Formula, Space group, Case, Method, Static εr
CsLi2BiBr6, R-3, -0.5% biaxial strain in the (10-10) plane, DFT (PBEsol), 9